First-principles data

Formula, Case, Functional, Remark, Estimated outward kinetic energy of the ejected Ga atom after a recoil of 15.52 eV [eV], Estimated outward kinetic energy of the ejected Ga atom after a recoil of 17.61 eV [eV]
"β-Ga2O3(010) (clean, reconstructed surface)", "recoil ejection of Ga from the surface, kick 25° from the outward normal at a random open azimuth to the Ga atom, which has 4 Ga-O bonds to the surface and lies 0.29 Å below the highest atom, 1.37 nm² cell at 0 K", r2SCAN molecular dynamics, not checked against measurements, 0.71, 2.75